Computed values

Compound, System, Functional, Remark, Result
hydroxylated monoclinic HfO2 (-111) with terminal and bridging OH densities of 2.3 and 2.3 nm⁻² respectively, "reaction O-H* + ZnCl2 → O-ZnCl* + HCl (first ligand exchange), calculated in a cell of 1.31 square nanometers", r2SCAN+rVV10, this method missed its lab check on barriers, activation energy from the adsorbed state 2.29 eV; transition-state energy relative to the separated reactants -0.35 eV; reverse barrier from the adsorbed products 0.06 eV
amorphous SiO2 containing 1.4 free OH per nm², "reaction Si(tfac)* + Htfac(g) → Si(tfac)2* + H* (on O) (tfac = trifluoroacetylacetonate) at a top Si atom (originally bonded to 4 O), simulation cell with a 1.45 nm² cross-section parallel to the surface", rev-vdW-DF2//r2SCAN+rVV10, "not checked against measurements; a state may be metastable; another Si also takes a fifth neighbour, which the equation doesn't show; one patch of a glass that a learned potential made; the site is in a strained three-membered ring; the surface is metastable, as it has a lower form", ligand uptake energy (negative = exothermic) -0.77 eV